r2SCAN+rVV10 predicts that monoclinic C18H20N2 (space group No. 14) has a formation energy of -0.03 eV/atom.
r2SCAN+rVV10 gives monoclinic Rb2RuBr4Cl2 (space group No. 12) a formation energy of -1.27 eV/atom.
DFT-r2SCAN predicts that tetragonal Y3CuAg2 (space group No. 123) has a formation energy of -0.29 eV/atom.
DFT-r2SCAN gives tetragonal LiAg2PS4 (space group No. 121) a formation energy of -0.52 eV/atom.
DFT-r2SCAN predicts that monoclinic Li2Cr2TiS6 (space group No. 12) has a formation energy of -1.35 eV/atom.
DFT-r2SCAN gives orthorhombic MnCo3Zn2 (space group No. 65) a formation energy of 0.03 eV/atom.
DFT-r2SCAN gives Ni6SiSe2 (space group I4mm) a formation energy of -0.32 eV/atom.
DFT-r2SCAN predicts that monoclinic Ca2GeAs2 (space group No. 14) has a formation energy of -0.98 eV/atom.
DFT-r2SCAN gives tetragonal TiPt6In (space group No. 123) a formation energy of -0.72 eV/atom.
DFT-r2SCAN predicts that monoclinic Na3Tb2BiS6 (space group No. 12) has a formation energy of -1.72 eV/atom.
DFT-r2SCAN predicts that cubic barium fluoride (space group No. 225) has a formation energy of -4.18 eV/atom. Experiment gives it a formation enthalpy of -1207.1 kJ/mol (298 K).
DFT-r2SCAN predicts that Ni6CuZn5 (space group Immm) has a formation energy of -0.21 eV/atom.